Calculated properties

PBEsol run on Ga2ScAlO6 [R3] finished: effective mass of electrons = 0.37 m_e
r²SCAN run on VW2 [I4/mmm] finished: near-Fermi-level density of states (DOS, window half-width ≈ 0.4 eV) = 0.510 states/eV per atom